We ran vdW-DF-cx on Rb2LaYTe4 (P2/m) and found that its orientationally averaged effective hole mass (harmonic average) is 0.395 mₑ. We ran TM on Cs2TaOCl5 (I4mm) and found that its orientationally averaged effective hole mass (harmonic average) is 1.696 mₑ. When Au2MnGeS4 (I-4) is calculated with DFT-HSE06, the orientationally averaged effective hole mass (harmonic average) is 0.746 mₑ and the largest local magnetic moment (spin contribution) is 4.458 μ_B. When SrCdSbH (P3m1) is calculated with DFT (LDA), the orientationally averaged effective hole mass (harmonic average) is 0.194 mₑ. We ran DFT-PBEsol on Fr2Rb6TeSe3 (Fmm2) and found that its orientationally averaged effective hole mass (harmonic average) is 1.697 mₑ, its shear modulus (VRH average) is 5.58 GPa, its Young's modulus E in the Hill approximation is 14.78 GPa, its maximum zone-centre vibrational frequency of the computational cell is 101.2 cm-1, its FrRb3Te2–FrRb3Se2 mixing energy (P-4m2 endmembers as reference) is 4.534 meV/atom and its Voigt-Reuss-Hill Poisson ratio ν_VRH is 0.324. When Sc2H2IBr3 (P3m1) is calculated with TASK, the orientationally averaged effective hole mass (harmonic average) is 1.052 mₑ. We ran SCAN on Cd4TeSe3 (P-43m) and found that its orientationally averaged effective hole mass (harmonic average) is 0.195 mₑ. We ran DFT-r2SCAN on SrSn3Te3Se (Amm2) and found that its orientationally averaged effective hole mass (harmonic average) is 0.065 mₑ. When CdAlInSeTe3 (P1) is calculated with DFT-r2SCAN, the orientationally averaged effective hole mass (harmonic average) is 0.342 mₑ, the maximum zone-centre vibrational frequency of the computational cell is 337.6 cm-1 and the CdAl2SeTe3–CdIn2SeTe3 mixing energy (P1 endmembers as reference) is -1.102 meV/atom. When K2ZrWO6 (Fm-3m) is calculated with MS-B86bl (remark: doubtful), the orientationally averaged effective hole mass (harmonic average) is 1.621 mₑ. When Ba2ZnH6 (P-3m1) is calculated with TM, the orientationally averaged effective hole mass (harmonic average) is 0.582 mₑ. We ran DFT-r2SCAN on KBa2TaO5 (Immm) (remark: doubtful) and found that its orientationally averaged effective hole mass (harmonic average) is 5.644 mₑ. When InHgF3 (Pm-3m) is calculated with mBJ (remark: doubtful), the orientationally averaged effective hole mass (harmonic average) is 0.925 mₑ. When HfAuAl (F-43m) is calculated with DFT (LDA), the orientationally averaged effective hole mass (harmonic average) is 0.256 mₑ, the shear modulus (VRH average) is 65.97 GPa, the Young's modulus E in the Hill approximation is 171.7 GPa, the C11 is 213.3 GPa and the C12 is 109.8 GPa. We ran DFT-PBEsol on HgTlInSnBr4 (Cm) and found that its orientationally averaged effective hole mass (harmonic average) is 0.460 mₑ, its shear modulus (VRH average) is 7.75 GPa, its Young's modulus E in the Hill approximation is 20.59 GPa, its Voigt-Reuss-Hill Poisson ratio ν_VRH is 0.328 and its longitudinal sound speed in the polycrystalline material is 2.178 km s⁻¹. We ran BEEF-vdW on Cs4BeSb2 (R-3m) and found that its orientationally averaged effective hole mass (harmonic average) is 1.427 mₑ. When MgS2O6 (R3) is calculated with r2SCAN+D3(BJ) (remark: doubtful), the orientationally averaged effective hole mass (harmonic average) is 2.861 mₑ. We ran mTASK on LiAgTa2S6 (R3) and found that its orientationally averaged effective hole mass (harmonic average) is 1.042 mₑ. We ran DFT-r2SCAN on RbKPdCl4 (Pmmm) (remark: doubtful) and found that its orientationally averaged effective hole mass (harmonic average) is 3.050 mₑ. When SrMgO2 (P4/mmm) is calculated with AM05, the orientationally averaged effective hole mass (harmonic average) is 1.043 mₑ. When Ba2AuAs (R-3m) is calculated with AM05 (remark: doubtful), the orientationally averaged effective hole mass (harmonic average) is 0.797 mₑ. We ran DFT (LDA) on Al3AsSb2 (I-4m2) and found that its orientationally averaged effective hole mass (harmonic average) is 0.171 mₑ. We ran DFT-r2SCAN on BAl3P2As2 (Pmm2) and found that its orientationally averaged effective hole mass (harmonic average) is 0.316 mₑ. We ran DFT-PBEsol on KNaIn2I2Br2 (P2/m) and found that its orientationally averaged effective hole mass (harmonic average) is 0.811 mₑ, its shear modulus (VRH average) is 6.82 GPa, its Young's modulus E in the Hill approximation is 18.06 GPa, its maximum zone-centre vibrational frequency of the computational cell is 148.7 cm-1, its Voigt-Reuss-Hill Poisson ratio ν_VRH is 0.324 and its longitudinal sound speed in the polycrystalline material is 2.546 km s⁻¹. We ran DFT-r2SCAN on NaLuTe2 (R-3m) and found that its orientationally averaged effective hole mass (harmonic average) is 0.327 mₑ. We ran DFT-r2SCAN on Ga4PAs2Sb (I-42m) and found that its orientationally averaged effective hole mass (harmonic average) is 0.144 mₑ. When MgCd2PClI2 (Pm) is calculated with DFT-PBEsol (remark: doubtful), the orientationally averaged effective hole mass (harmonic average) is 0.416 mₑ. When BeCa3O4 (I-42m) is calculated with DFT-PBEsol (remark: doubtful), the orientationally averaged effective hole mass (harmonic average) is 6.906 mₑ. When MgCd3S2Se2 (R3m) is calculated with DFT-PBEsol, the orientationally averaged effective hole mass (harmonic average) is 0.321 mₑ, the shear modulus (VRH average) is 16.34 GPa, the Young's modulus E in the Hill approximation is 44.60 GPa, the C11 is 82.68 GPa and the C12 is 44.27 GPa. When Rb2NaRhF6 (Fm-3m) is calculated with DFT-PBEsol (remark: doubtful), the orientationally averaged effective hole mass (harmonic average) is 6.823 mₑ. We ran optB88-vdW on KIrS2 (R-3m) and found that its orientationally averaged effective hole mass (harmonic average) is 0.908 mₑ, its shear modulus (VRH average) is 43.60 GPa, its Young's modulus E in the Hill approximation is 109.6 GPa, its C11 is 176.6 GPa and its C12 is 50.47 GPa. We ran DFT-PBEsol on Cs2K2AuCl3 (P4/mmm) and found that its orientationally averaged effective hole mass (harmonic average) is 0.822 mₑ, its shear modulus (VRH average) is 6.94 GPa, its Young's modulus E in the Hill approximation is 17.95 GPa, its maximum zone-centre vibrational frequency of the computational cell is 135.7 cm-1, its K4AuCl3–Cs4AuCl3 mixing energy (Pm-3m endmembers as reference) is 28.33 meV/atom and its Voigt-Reuss-Hill Poisson ratio ν_VRH is 0.294.